First-principles data

MoRu<sub>2</sub>Nb<sub>3</sub> (space group No. 38) / HSE06 / calculated band gap 0.0 eV
K6OPo2 (space group P-3m1) / MS-B86bl / volume 37 Å³ per atom
TiMoNi (space group Fmmm) / revTPSS / density of states within about 0.2 eV of the Fermi level 1.059 states/eV per atom
InZnCsF<sub>6</sub> (space group No. 149) / LDA / energy of formation -2.7 eV per atom
Al<sub>2</sub>Mn (space group No. 191) / SevenNet-l3i5 (machine-learned potential) (remark: not the ground state) / lowest optical phonon at the zone centre (negative if imaginary) -121.2 cm⁻¹
TiHgO<sub>3</sub> (space group No. 148) / PBEsol+DMFT / largest lasting moment of a d shell in the paramagnet 0.000 μB / largest instantaneous moment of a d shell 1.167 μB
wurtzite BN, -2.4% uniaxial strain along [11-20] / mBJ / calculated band gap 6.5 eV [experiment: unstrained BN (phase not stated): band gap = 5.9 eV (298 K)]
Ag<sub>2</sub>PbSiSTe<sub>3</sub> (space group No. 8) / PBEsol (remark: without LO-TO splitting) / top optical phonon 476 cm⁻¹
Ca<sub>2</sub>SrO<sub>3</sub> (space group No. 164), at 6 GPa / LDA / static permittivity 15
Pb4Sb2O (space group I4/mmm) / optB86b-vdW+U / density of states within about 0.2 eV of the Fermi level 0.120 states/eV per atom
SnZrTiS<sub>6</sub> (space group No. 8), +1.6% biaxial strain in the (001) plane, other dimensions held / HSE06+D3(BJ) / calculated band gap 1.2 eV
InTl<sub>2</sub>Au<sub>3</sub>O<sub>6</sub> (space group No. 12) / r²SCAN / mean distance from the Au site to its 6 nearest neighbours 2.936 Å
Co<sub>2</sub>Y<sub>2</sub>Mg (space group No. 71), at 1.5 GPa / r²SCAN / density of states within about 0.2 eV of the Fermi level 0.504 states/eV per atom
CuScSSe (space group No. 12) / r²SCAN / hole mass (harmonic mean over directions) 0.371 m_e
kesterite ZnAg<sub>2</sub>GeSe<sub>4</sub> / r²SCAN / volume 25 Å³ per atom
Ga<sub>3</sub>AgRh<sub>2</sub> (space group No. 123) / PBEsol / elastic constant C33 154.9 GPa / elastic constant C44 41.56 GPa / Drude plasma energy (mean over directions) 4.176 eV / Drude plasma energy (in the basal plane) 3.963 eV / Drude plasma energy (along c) 4.571 eV / resistivity times mean free path, ρλ (mean over directions) 16.96 10⁻¹⁶ Ω m²